bare Ru(0001) versus amorphous HfO2 with 6.7 OH per nm², initial uptake of HfCl4 after the inhibitor thiophene (100 Pa; a full layer wherever it stays), precursor at 10 Pa by transition-state theory on r²SCAN+rVV10 (no better than guessing on published processes) (remark: this method missed its lab check on sticking probabilities; first steps on ideal surfaces, not a film's selectivity; one patch of a glass that a learned potential made; the limits are for a further step that takes 1 s or no time; this approach missed its lab check on selectivity; uptake on HfO2 may be too high; uptake on Ru(0001) is rough) => lower limit of log10 of the uptake rate on Ru(0001) over that on HfO2 (150 °C) -4.1, lower limit of log10 of the uptake rate on Ru(0001) over that on HfO2 (250 °C) -6.5, lower limit of log10 of the uptake rate on Ru(0001) over that on HfO2 (350 °C) -8.2, upper limit of log10 of the uptake rate on Ru(0001) over that on HfO2 (150 °C) 0.0, upper limit of log10 of the uptake rate on Ru(0001) over that on HfO2 (250 °C) 0.0, upper limit of log10 of the uptake rate on Ru(0001) over that on HfO2 (350 °C) 0.0